## trigonal Sn$_5$Ge$_4$Si$_3$ in No. 156
r2SCAN+rVV10 results
remark: doubtful: it includes the strain energy of another functional's geometry
formation energy per atom: 0.1 eV/atom

## orthorhombic AlRuTi in No. 63
GGA-PBEsol results
N(E) within ~0.2 eV of E$_F$: 0.634 states/eV per atom
Voigt–Reuss–Hill shear modulus: 74.08 GPa
aggregate Young's modulus Y (VRH): 194.5 GPa
directionally averaged bare plasma frequency: 4.360 eV
directionally averaged resistivity–mean free path product: 11.81 10⁻¹⁶ Ω m²
Poisson's ratio (Voigt–Reuss–Hill average): 0.313